[transition-state theory on rev-vdW-DF2//r²SCAN+rVV10 (no better than guessing on published processes)] bare Cu(111) as against amorphous HfO2 with 6.7 × 10¹⁴ OH/cm², initial uptake of methoxo(methyl)bis(methylcyclopentadienyl)hafnium after the inhibitor 3-hexyne (100 Pa; a full layer wherever it stays), under 10 Pa of precursor (remark: this method missed its lab check on sticking probabilities; first steps on ideal surfaces, not a film's selectivity; one patch of a glass that a learned potential made; this approach missed its lab check on selectivity; uptake on Cu(111) is rough; uptake on HfO2 may be too low): log10 of the uptake rate on Cu(111) over that on HfO2 (250 °C) = -24.2